Computed values

La3TiAl2O9 (space group Cmmm) (-0.8% biaxial strain in the (001) plane) was studied in r²SCAN, where its mean atomic volume equals 11 Å³/atom.

Within PET-OMat-S (machine-learned potential), Li3Bi (space group P6_3/mmc, No. 194) (uniaxially strained by +2.4% along [11-20]) is found to have a mean atomic volume of 22 Å³/atom.

Zr3Si3N8 (space group P-6, No. 174) was studied in PET-OMat-S+D3(BJ) (machine-learned potential), where its ΔH_f equals -1.2 eV per atom.

C40 MoSi2 (+3% equibiaxial strain in (0001)) was studied in PBE, where its E_strained − E_unstrained equals 27.47 meV atom⁻¹ and its mean biaxial stress (tension positive) equals 10.26 GPa.

Within revPBE+D3(BJ), Rb2CdSnIBr5 (space group Pmmm, No. 47) (constrained to the Rb2PbSnIBr5 lattice) is found to have a computed minimum direct energy gap of 1.354 eV.

rocksalt HfC was studied in PW91, where its bulk modulus equals 243 GPa. In experiments on HfC (Fm-3m), the bulk modulus is 242 GPa (B1 NaCl, 298 K).

Hf6NiSb2 (space group P-62m, No. 189) (+1% equibiaxial strain in (0001)) was studied in PBE, where its average DOS within approximately ±0.2 eV of the Fermi level equals 0.533 states/eV per atom.

Within LDA, Ga2Al2N3As (space group Cm, No. 8) is found to have a mean atomic volume of 13 Å³/atom.

Within PBEsol, CrNiSe2 (space group P-3m1, No. 164) (at 5 GPa) is found to have an average DOS within approximately ±0.2 eV of the Fermi level of 0.598 states/eV per atom, a mean magnitude of the group velocity on the Fermi surface of 3.384 10⁵ m/s, a DOS spin polarization near E_F of 53.33 % and a largest local magnetic moment (spin contribution) of 2.603 μ_B.

Pb2SeTe (space group R-3m, No. 166) (-1% equibiaxial strain in (0001)) was studied in GFN1-xTB (tight binding), where its E_strained − E_unstrained equals 1.421 meV atom⁻¹ and its mean biaxial stress (tension positive) equals -0.821 GPa.

Within LDA, RuNi3Ge2Si2 (space group Pm, No. 6) is found to have an average DOS within approximately ±0.2 eV of the Fermi level of 0.246 states/eV per atom.

Within LDA, Na3PS4 (space group P-421c) (at 6 GPa) (remark: doubtful) is found to have a lowest Γ-point phonon frequency excluding acoustic modes (imaginary reported as negative) of 46.48 cm^-1.